First-principles data

Calculations on Zr$_{6}$Sn$_{3}$N$_{2}$ (C2/m, #12) with BEEF-vdW yield a calculated E$_{g}$ of 0.00 eV. Calculations on Li2TiF6 (P42/mnm) with GW (G0W0 from r2SCAN) yield a calculated E$_{g}$ of 8.77 eV.